First-principles data

compound	system	functional	remark	result
β-silicon nitride	oxygen substituting for nitrogen paired with a nitrogen vacancy (O<sub>N</sub>–V<sub>N</sub>), charge -1, spin 1/2, on the N site with 3 Si at a mean 1.73 Å and the N site with 3 Si at a mean 1.74 Å, about Cs symmetry, nucleus: N with 3 Si at 1.72 to 1.90 Å, 1.9 Å from the atom with the most spin, mean of 2 alike	r2SCAN on HSE06 geometries	in a test radical the isotropic part was over 25% off the all-electron value	isotropic ¹⁴N hyperfine coupling a 6.63 MHz; axial ¹⁴N hyperfine coupling b (A∥ = a + 2b) 1.91 MHz
wurtzite aluminum nitride	nitrogen antisite on the aluminum site (N<sub>Al</sub>), charge -3, spin 1/2, about C1 symmetry, nucleus: N with 1 N at 1.34 Å and 2 Al at 1.79 to 1.97 Å, part of the defect and with the most spin	DD-PBE0 on HSE06 geometries	-	isotropic ¹⁴N hyperfine coupling a 22.0 MHz; axial ¹⁴N hyperfine coupling b (A∥ = a + 2b) 23.5 MHz; quadrupole coupling eQVzz/h of ¹⁴N -4.46 MHz; net spin on the atom (in its Voronoi cell) 0.442 electrons